formula, system, theory, remark, estimated outward kinetic energy Ek retained by HfF5 after ejection by a recoil of 18.65 eV [eV], estimated outward kinetic energy Ek retained by HfF5 after ejection by a recoil of 30.91 eV [eV]
initially bare amorphous HfO2 surface with O replaced by 2 F (7.5 per nm²), "recoil ejection of HfF from the surface, HfF pushed outward along the surface normal as a whole, 1 Hf-O and 5 Hf-F bonds to the substrate, Hf 2.21 Å under the highest atom, 1.19 nm² surface cell, 0 K", r2SCAN molecular dynamics, not checked against measurements; a learned potential made the glass, 3.21, 12.93